DFT results

With DFT-r2SCAN, we obtain for C15 CaPt2 a lowest ω_opt(Γ) (< 0 if imaginary) of 71.27 cm-1. Calculations on Ti4ZnPbC2 (P-6m2) with PET-OMat-S (machine-learned potential) yield a lowest ω_opt(Γ) (< 0 if imaginary) of 59.08 cm-1. With DFT-PBEsol, we obtain for InGaZnO4 (IGZO) (R3m, No. 160) (+1.2% biaxial strain in the (0001) plane) a lowest ω_opt(Γ) (< 0 if imaginary) of 87.27 cm-1. With DFT-PBE, we obtain for BaSrTi2O6 (P4mm) (+1.2% uniaxial strain along [100]) a lowest ω_opt(Γ) (< 0 if imaginary) of -173.0 cm-1.